Computed values

| compound | symmetry | system | method | ionization potential [eV] |
|---|---|---|---|---|
| GeSc2S4 | No. 119 | (100) surface plane, d_slab = 5.2 Å | PBE | 4.96 |
| In2GaSb2As | No. 8 | (010) surface plane, d_slab = 9.0 Å | PBE+D3(BJ) | 4.61 |